Cu3Ag3Sn2 in Pm was studied in PBEsol, where its mean distance from the Cu site to its first shell of neighbours equals 2.612 Å.
TaW in Cmme, orthorhombic (ε$_{biax}$ = +1% in the (100) plane) was studied in EAM (force field), where its volume equals 17.0 Å³ per atom.
MoZrS$_4$ in Cmmm, orthorhombic was studied in PBE, where its calculated band gap equals 0.00 eV.
Within r2SCAN, YRh2Si2 in I4/mmm (at 2 GPa) is found to have a lowest optical phonon at the zone centre (negative if imaginary) of 140.4 cm⁻¹.
MnPtSb in P4$_2$/mmc, tetragonal was studied in revTPSS, where its density of states within about 0.2 eV of the Fermi level equals 0.449 states/eV per atom, its spin polarisation near the Fermi level equals -10.72 % and its largest spin moment on one atom equals 4.128 μB. In experiments on MnPtSb (half-Heusler, F-43m), the ordered moment is 4.02 μB (for Mn, spin moment only, XMCD sum rules).
Sn2SSe3 in P3m1 (at 4.5 GPa) was studied in PBE+D3(BJ), where its volume equals 22.4 Å³ per atom.
ZnTe (zinc telluride) in P6$_3$mc, hexagonal (uniaxial strain ∥ [11$\bar{2}$0]: +1.5%, transverse dimensions constant) was studied in PBE, where its hole mass (harmonic mean over directions) equals 0.202 m_e, its energy relative to the unstrained cell equals 1.320 meV/atom and its uniaxial stress, positive in tension equals 0.951 GPa. Experimentally, unstrained ZnTe (F-43m) has a hole mass of 0.6 m_e (300 K).
Within SCAN, ordered Hf$_{0.5}$Ti$_{0.5}$N in P4/mmm, tetragonal is found to have a calculated band gap of 0.00 eV.